DFT results

Ti2Cr2AgCuS8 [Imm2, #44] by PBEsol → net magnetization 0.42 μB/atom
RuHfSr2O6 [C2/m, #12], N dopant on an O site (5-fold site), with 16.7% nitrogen by r²SCAN → lattice parameter a 9.884 Å, b lattice parameter 5.659 Å, c lattice constant 5.690 Å, mean dopant–neighbour distance over the 2 closest atoms 2.015 Å, change in average atomic volume 1.367 %
Cr2Nb2CN [P4mm, #99], (110) face, film thickness 6.4 Å by r²SCAN → surface energy γ 2.04 J m⁻²
Sn3Rb2CsI9 [P-3m1, #164] by PBE+D3 → directionally averaged hole effective mass (harmonic mean) 0.046 m_e
Sn3PbO8 [Cmmm, #65], (010) face, film thickness 3.5 Å by PBE → calculated electronic band gap 0.00 eV
Cu2ScN2I [P-6m2, #187], neutral Sc vacancy, cell size N_atoms = 24 by r²SCAN → average outward relaxation of the first-neighbor shell around the defect 0.171 Å, largest atomic shift in the host crystal 0.596 Å
GeSi2N4 [Imma, #74], S dopant on a N site (next to 1 Ge and 3 Si), 1/16 substitution by r²SCAN+D3(BJ) → substitutional energy 4.20 eV
MoWTe4 [P21/m, #11] by PBE+D3(BJ) → lattice parameter a 6.300 Å, b lattice parameter 3.482 Å, c lattice constant 13.42 Å, angle β between the conventional lattice vectors a and c 93.88 degrees
InAl2Sc4YN8 [Pm, #6] by PBE → mixing enthalpy with respect to Pm YSc4In3N8 and Pm YSc4Al3N8 9.888 meV/atom
Al8TiTa [P2/m, #10], Ga dopant on an Al site (site 1 of 4), 1/32 substitution by r²SCAN+SOC (remark: doubtful: it includes the strain energy of another functional's geometry) → substitutional energy 0.13 eV
Hf3S3TeSe2 [P31m, #157] by MACE-MPA-0 (machine-learned potential) (remark: doubtful: it includes the strain energy of another functional's geometry) → mixing enthalpy with respect to P3m1 HfSSe and P3m1 HfSTe -8.424 meV/atom
MoWSe3Te [P3m1, #156], neutral Se vacancy (site 5 of 6), cell size N_atoms = 36 by rev-vdW-DF2 → calculated electronic gap between occupied and empty levels 0.042 eV
Ga2BP3 [Pm, #6], Zn dopant on a Ga site (site 4 of 4), 1/8 substitution by PBE → lattice parameter a 6.406 Å, b lattice parameter 3.594 Å, c lattice constant 9.049 Å, mean dopant–neighbour distance over the 4 closest atoms 2.305 Å, change in average atomic volume -0.747 %
H4MnO2Br2 [C2/m, #12] by HSE06 → calculated electronic band gap 4.45 eV
AlInNSb [P3m1, #156], neutral Sb-on-Al antisite, 36-atom supercell, referenced to the pure elements by PET-MAD-S 1.6 (machine-learned potential) → E_form 2.32 eV
C15 Pt2Ca, Au dopant on a Pt site, with 25% gold by r²SCAN → DOS within ~0.4 eV of E_F 0.484 states/eV per atom